## O vacancy near the interface of SiO2 deposited on the polar faces of GaN, 6.1 Å into the amorphous SiO2 from interface 1, the Ga face, (0001), of GaN against SiO2, total charge +1, reaction: Si-H-Si → Si-Si + H on a nearby anion
r²SCAN results
remark: one path at one site in one model; more than one step, with one saddle converged; not checked against measurements
activation energy of the forward reaction: 1.98 eV

## O vacancy near the nitrided SiO2/4H-SiC interface (polar faces), 0.6 Å into the amorphous SiO2 from interface 2, the C face, (000-1), of 4H-SiC against nitrided SiO2, total charge 0, reaction: Si-C + H2O → Si-OH + H-C
RPBE results
remark: one path at one site in one model; an end point may not be fully relaxed; may include a change elsewhere in the stack; the path dips below its start; not checked against measurements
activation energy of the forward reaction: 0.92 eV
energy difference between final and initial states, E_f − Ei: -0.95 eV

## an O vacancy near the interface of HfO2 on Si(001), 1.0 Å into the amorphous HfO2 from interface 2, the lower (001) face of Si against HfO2, total charge 0, reaction: the O vacancy + H2 → 2 H on its cations
RPBE results
remark: one path at one site in one model; the H2 is bound to the site; may include a change elsewhere in the stack; not checked against measurements
activation energy of the forward reaction: 0.08 eV
reverse barrier: 1.07 eV
energy difference between final and initial states, E_f − Ei: -0.99 eV

## a Si dangling bond (backed by two Si and one O) near the interface of HfO2/SiO2 on Si(001) (model 2), 0.5 Å into the Si from interface 4, the lower (001) face of Si against SiO2, total charge -1, reaction: Si-H → H in one of that atom's back bonds
HSE results
remark: one path at one site in one model; a carrier stays in the bands, so the reacting atoms have another charge; this method missed its lab check
activation energy of the forward reaction: 2.05 eV
reverse barrier: 0.13 eV
energy difference between final and initial states, E_f − Ei: 1.92 eV

## regular Si-N bond near the interface of nitrided SiO2 on Si0.75Ge0.25(110) strained to Si, 0.2 Å into the amorphous SiO2 from interface 1, total charge 0, reaction: Si-N + H2 → Si-H + H-N
HISS results
remark: one path at one site in one model; may include a change elsewhere in the stack; not checked against measurements
activation energy of the forward reaction: 1.19 eV
reverse barrier: 2.10 eV
energy difference between final and initial states, E_f − Ei: -0.91 eV

## regular Si-N bond near the interface of Si3N4 on Si(001), 0.5 Å into the Si from interface 1, total charge 0, reaction: among the atoms of Si-N + HF, a step that breaks F-H and forms Si-F and N-H
HSE results
remark: one path at one site in one model; a more direct path may be much lower; not checked against measurements
activation energy of the forward reaction: 0.57 eV
reverse barrier: 0.69 eV

## Si-centred dangling bond with mixed Si₂Ge back-bonding near SiO2 on Si-strained Si0.5Ge0.5(001), 0.8 Å into the Si0.5Ge0.5 from interface 2, total charge 0, reaction: Si• + HCl → Si-Cl + H
HISS results
remark: one path at one site in one model; a route with other bond changes is lower; the released atom ends up bonded, not free; not checked against measurements
activation energy of the forward reaction: 0.66 eV
reverse barrier: 1.62 eV

## vacant O site near the boundary between non-crystalline La2O3 and non-crystalline SiO2, 5.9 Å into the amorphous SiO2 from interface 1, total charge 0, reaction: Si-Si + H2O → Si-OH + H-Si
r2SCAN+rVV10 results
remark: one path at one site in one model; not checked against measurements
activation energy of the forward reaction: 1.11 eV
reverse barrier: 2.35 eV
energy difference between final and initial states, E_f − Ei: -1.25 eV

## normal As–As bond in the vicinity of the GaAs(001)/Al2O3 interface (GaAs with As termination), 1.5 Å into the GaAs from interface 2, the lower As-terminated (001) face of GaAs against Al2O3, total charge +1, reaction: among the atoms of As-H-As, a step that breaks As-H, As-As and O-Al and forms As-As, As-Al and O-H
HSE results
remark: one path at one site in one model; a more direct path may be much lower; an end point may not be fully relaxed; more than one step, with one saddle converged; not checked against measurements
activation energy of the forward reaction: 2.44 eV

## near-interface Si dangling bond with one Ge and two Si back-bonds under HfO2/SiO2 on Si-strained Si0.75Ge0.25(001), 0.4 Å into the Si0.75Ge0.25 from interface 1, the upper (001) face of Si0.75Ge0.25 against SiO2, total charge 0, reaction: Si• + NH3 → Si-NH2 + H
LC-ωPBE results
remark: one path at one site in one model; the bonds that change differ from those named; the released atom ends up bonded, not free; not checked against measurements
activation energy of the forward reaction: 1.31 eV

## normally bonded Si-Si pair close to the interface in SiO2-on-Si(001) model 3, 1.6 Å into the Si from interface 1, total charge 0, reaction: Si-Si + HCl → Si-Cl + H-Si
RPBE results
remark: one path at one site in one model; more than one step, with one saddle converged; not checked against measurements
activation energy of the forward reaction: 1.39 eV
reverse barrier: 0.80 eV

## threefold-coordinated Ga atom with one dangling bond and three N neighbours, near the interface between SiO2 and the polar faces of Al0.25Ga0.75N, 0.6 Å into the Al0.25Ga0.75N from interface 1, the metal face, (0001), of Al0.25Ga0.75N against SiO2, total charge 0, reaction: among the atoms of Ga-H + H2O, a step that breaks Ga-H and O-H and forms Ga-O and H-H
RPBE results
remark: one path at one site in one model; a more direct path may be much lower; not checked against measurements
activation energy of the forward reaction: 0.85 eV
reverse barrier: 0.10 eV

## near-interface As dangling-bond trap with Al, Ga and In back bonds (one of each) for Al2O3 on As-terminated In0.5Ga0.5As(001), 1.0 Å into the In0.5Ga0.5As from interface 2, the lower As-terminated (001) face of In0.5Ga0.5As against Al2O3, total charge 0, reaction: As• + H2O → As-OH + H
LC-ωPBE results
remark: one path at one site in one model; the dangling bond's spin starts on another atom; a route with other bond changes is lower; the released atom ends up bonded, not free; an end point may not be fully relaxed; more than one step, with one saddle converged; the path dips below its start; HSE06 and r2SCAN have different tops; not checked against measurements
activation energy of the forward reaction: 0.81 eV

## O vacancy near the interface of monoclinic HfO2 with its (001) face on amorphous SiO2, 0.8 Å into the monoclinic HfO2 from interface 2, total charge 0, reaction: among the atoms of the O vacancy + H2, a step that forms Hf-H
HISS results
remark: one path at one site in one model; a more direct path may be much lower; the start was held apart, and is no minimum; a doubtful saddle; no saddle lies above both ends; not checked against measurements
activation energy of the forward reaction: 0.00 eV

## O vacancy close to the GaN(0001)/Al2SiO5 interface, 5.0 Å into the amorphous Al2SiO5 from interface 1, the Ga face, (0001), of GaN against Al2SiO5, total charge 0, reaction: the O vacancy + H2 → 2 H on its cations
r²SCAN results
remark: one path at one site in one model; may include a change elsewhere in the stack; not checked against measurements
activation energy of the forward reaction: 1.72 eV
reverse barrier: 2.37 eV
energy difference between final and initial states, E_f − Ei: -0.65 eV

## regular aluminum–oxygen bond near the interface of amorphous Al2O3 on monolayer WSe2, 1.8 Å into the amorphous Al2O3 from interface 1, total charge 0, reaction: among the atoms of Al-O + HF, a step that breaks Al-O and O-H and forms Al-F and O-H
HSE06+D3(BJ) results
remark: one path at one site in one model; a more direct path may be much lower; an end point may not be fully relaxed; may include a change elsewhere in the stack; not checked against measurements
activation energy of the forward reaction: 0.75 eV
reverse barrier: 0.08 eV